Ti4CrMnInAl in R3m by DFT (r2SCAN) -> theoretical density 5.48 g cm⁻³, energy above the lowest-energy combination of other phases 10 meV/atom, cohesion energy 4.19 eV atom⁻¹, total DOS at the Fermi energy 0.50 per eV per atom
W3SiN6 in P21 by DFT (r2SCAN) -> theoretical density 10.20 g cm⁻³, energy above the lowest-energy combination of other phases 47 meV/atom, cohesion energy 6.42 eV atom⁻¹
Ge2Se5 in I4_1/acd, No. 142 by r²SCAN+rVV10 -> theoretical density 4.25 g cm⁻³, energy above the lowest-energy combination of other phases 48 meV/atom, cohesion energy 3.30 eV atom⁻¹
CoPd2ZrO6 in P63/mcm by r²SCAN+U -> theoretical density 6.17 g cm⁻³, energy above the lowest-energy combination of other phases 349 meV/atom
Zn3Sb2 in C2/m, No. 12, without spin polarization by r²SCAN+rVV10 -> theoretical density 5.98 g cm⁻³, cohesion energy 2.15 eV atom⁻¹, total DOS at the Fermi energy 0.015 per eV per atom; vs measured: Zn3Sb2 (orthorhombic): density = 6.33 g/cm³
Al2Mn3MoC2 in P3m1, No. 156 by DFT (r2SCAN) -> theoretical density 5.96 g cm⁻³, energy above the lowest-energy combination of other phases 37 meV/atom, cohesion energy 4.90 eV atom⁻¹, total DOS at the Fermi energy 0.37 per eV per atom
Sn2BaAsN in Pna2_1, No. 33 by r²SCAN+rVV10 -> theoretical density 5.63 g cm⁻³, energy above the lowest-energy combination of other phases 48 meV/atom, cohesion energy 3.93 eV atom⁻¹
Cu4BaN2 in P-1, No. 2 by DFT (r2SCAN) -> theoretical density 6.71 g cm⁻³, energy above the lowest-energy combination of other phases 115 meV/atom, cohesion energy 4.06 eV atom⁻¹, total DOS at the Fermi energy 0.32 per eV per atom